Simulation summary

Formula  Symmetry  System  Method  Remark  Formation energy [eV atom⁻¹]
V6N  P-31m, No. 162  -  MACE-MPA-0 (machine-learned potential)  -  -0.28
PdCoIn2  Fm-3m  -  LDA  -  -0.19
MnCo5Pd2  I4/mmm, No. 139  -  AM05  doubtful: it includes the strain energy of another functional's geometry  0.11
V2CrS6  P-31m, No. 162  -  HSE06  doubtful: it includes the strain energy of another functional's geometry  -0.87
ScTiSnN  P-3m1, No. 164  -  rev-vdW-DF2  -  -1.30
SnPb2SiO8  C2/m, No. 12  -  LDA  doubtful: it includes the strain energy of another functional's geometry  -1.82
ScAg2Zn  Fm-3m, No. 225  -  PET-OMAD-S (machine-learned potential)  -  -0.25
YScAg2S4  Cmm2, No. 35  -  HSE06  -  -1.45
chalcopyrite BeCN2  -  -  MACE-MPA-0 (machine-learned potential)  -  -0.49
SrRhSi  P4/nmm, No. 129  -  PET-OMat-S (machine-learned potential)  -  -0.79
RbHCl2  I4/mcm, No. 140  -  r2SCAN-L  -  -1.41
TiTaRuAl3  Amm2, No. 38  -  PBEsol  -  -0.35
CoPdSi2  Pmc21, No. 26  -  optB86b-vdW  -  -0.55
Ba2AuAs  R-3m, No. 166  -  SCAN+rVV10  -  -1.08
Ti2MoAlN2  Imm2, No. 44  -  LDA  -  -1.27
Mo3AlNi2  P3m1  -  PBEsol  -  0.11
kesterite BeCu2SnS4  -  -  LDA  -  -0.64
Ca2Mg3Cu  R-3m, No. 166  -  r2SCAN+D4  -  -0.03
RbCuS  I4/mmm, No. 139  initially I4/mmm  MS-PBEl  -  -0.71
ordered PbSi0.5Ge1.5  P3m1, No. 156  -  MS-PBEl  -  0.29
TiSnTaS6  P3m1  -  rVV10  -  -0.99
As2STeSe  P2/m, No. 10  -  optB86b-vdW  doubtful: it includes the strain energy of another functional's geometry  -0.13
HHgOF  Pnma, No. 62  -  PBEsol  -  -1.02
AlSiCN  P3m1, No. 156  -  PBEsol+D3(BJ)  doubtful: it includes the strain energy of another functional's geometry  -0.91
InGa2AlSb4  I-4  -  vdW-DF-cx  -  -0.12
InGa2P3  C2221, No. 20  -  r2SCAN  -  -0.46
LaAuZn2Ga  I-4m2, No. 119  -  PBEsol  -  -0.49
InGa3P2As2  P3m1, No. 156  -  PET-OMat-S (machine-learned potential)  -  -0.30
Na2AcScSe4  P2/m, No. 10  -  r2SCAN  -  -1.87
Na2Ga2OSe3  C2, No. 5  -  HSE06  -  -1.19
TiNb2Sb  Ama2, No. 40  -  HSE06  doubtful: it includes the strain energy of another functional's geometry  -0.42
Ta3Ir4Cu  Pmmm, No. 47  -  r2SCAN  -  -0.50